r2SCAN run on Mg3Ti2Al18 [Fd-3m] finished: αV/3 at 100 K = 7.8 ppm/°C, αV/3 at 200 K = 13.1 ppm/°C, αV/3 at 300 K = 14.8 ppm/°C, αV/3 at 400 K = 15.5 ppm/°C, αV/3 at 500 K = 15.8 ppm/°C, αV/3 at 700 K = 16.2 ppm/°C